{"formula": "WTa₃SeTe₇", "sg": "Pm", "xc": "DFT-LDA", "density of states within about 0.4 eV of the Fermi level [states/eV per atom]": 0.539}
{"formula": "Fe (iron)", "sg": "I4/mmm", "case": "uniaxial [100] strain of -1.6%", "experiment": "unstrained Fe (γ (fcc)): ordered moment 0.7 μB (for Fe, precipitates in fcc copper, 1.5-4.6 K, neutron diffraction)", "xc": "DFT (PBEsol)", "density of states within about 0.4 eV of the Fermi level [states/eV per atom]": 1.268, "largest spin moment on one atom [μB]": 1.556}
{"formula": "Cu₇AuIn₄", "sg": "P2/m", "case": "keeping the Ni₇AuIn₄ lattice", "xc": "WC", "density of states within about 0.4 eV of the Fermi level [states/eV per atom]": 0.220}
{"formula": "CoGa₃", "sg": "P4₂/mnm", "case": "uniaxial [100] strain of +2%", "xc": "r2SCAN meta-GGA", "density of states within about 0.4 eV of the Fermi level [states/eV per atom]": 0.364}
{"formula": "PtPdAu2", "sg": "P2/m", "case": "+0.75% uniaxial strain along [100]", "xc": "DFT (PBEsol)", "remark": "doubtful: the average over energy may be far from the value at the Fermi level itself, and can even change the other way", "density of states within about 0.4 eV of the Fermi level [states/eV per atom]": 0.651}
{"formula": "Au₃Cu₃Sn₅Bi", "sg": "P3m1", "case": "+2.4% (0001) biaxial strain, out-of-plane dimension fixed", "xc": "DFT (PBEsol)", "density of states within about 0.4 eV of the Fermi level [states/eV per atom]": 0.379, "energy relative to the unstrained cell [meV/atom]": 13.55, "mean in-plane stress, positive in tension [GPa]": 4.256}
{"formula": "LaCrTeO₆", "sg": "P-31m", "xc": "DFT (PBEsol)", "density of states within about 0.4 eV of the Fermi level [states/eV per atom]": 0.406, "spin polarisation near the Fermi level [%]": 52.61, "largest spin moment on one atom [μB]": 2.045, "energy relative to the P-31c order [meV/atom]": 178.3}
{"formula": "HfZrRuN₃", "sg": "P2₁/m", "xc": "DFT (PBE)", "density of states within about 0.4 eV of the Fermi level [states/eV per atom]": 0.329}